Task: estimate the DFT (PBEsol) result for ordered Ga₀.₅Al₀.₅N (space group P4/mmm) ([001] axis strained uniaxially by -3%) (remark: without LO-TO splitting).
Answer: top zone-centre optical mode 708 cm^-1

Task: estimate the DFT-LDA result for fluorite-type LaH2 (space group Fm-3m) (+3% biaxial strain in the (001) plane, other dimensions held) (remark: without LO-TO splitting).
Answer: top zone-centre optical mode 921 cm^-1